crystal; symmetry; system; experiment; theory; remark; result
Mg2MnAu9; P4/mmm; neutral Au vacancy (site 1 of 4), 24-atom cell; -; HSE; doubtful; electronic DOS in a window of about ±0.4 eV centered on the Fermi energy 0.230 states/eV per atom
WHfO4; I41md; -; -; PET-OMAD-S (machine-learned potential); -; atomic volume 11.8 Å³ per atom
Al2Zr5Sb; Fmmm; bismuth at the antimony position, 1 in every 4 substituted; -; r²SCAN; -; energy of substitution 0.89 eV
Cu5Co3 (11-20); R-3m; slab thickness = 4.9 Å; -; r²SCAN; -; "electronic DOS in a window of about ±0.2 eV centered on the Fermi energy 0.504 states/eV per atom; spin polarization near the Fermi level -29.97 %; largest single-site spin moment (m_max) 2.133 Bohr magnetons"
Ag2HgSiS2Se2; C2; As substituting for Se, 1 in 8; -; WC; doubtful: it includes the strain energy of another functional's geometry; energy of substitution 1.08 eV
Lu4C3; I-43d; -; -; r²SCAN; -; electron band mass 0.19 m_0
HfSrO3; Cmcm; magnesium at the strontium position (4-fold site), 12.5% Mg substitution; undoped HfSrO3 (cubic perovskite, Pm-3m): band gap 6.1 eV; HSE; -; "calculated maximum gap around the Fermi energy 5.731 eV; calculated E_gap (HOMO-LUMO) 5.731 eV"
U2PN2 (10-11); P-3m1; slab thickness = 11.6 Å; -; LDA; doubtful; specific surface energy 2.32 J/m2